Simulation summary

## YSc3InN5 (Imm2), (010) facet, 9.2 Å thick layer
GGA-PBEsol results
calculated direct gap E_g,dir: 0.750 eV

## CsLaNF (R3m)
GGA-PBE results
calculated energy gap: 1.50 eV

## RuCo (P2/m), (001) facet, 6.4 Å thick layer
GGA-PBE results
mean NN distance: 2.518 Å
geometric slab thickness excluding atomic radii: 4.209 Å
minimum distance between any two atoms: 2.506 Å

## PtAg (P-6m2), (11-20) facet, 4.2 Å thick layer
PBEsol+SOC results
WF: 4.73 eV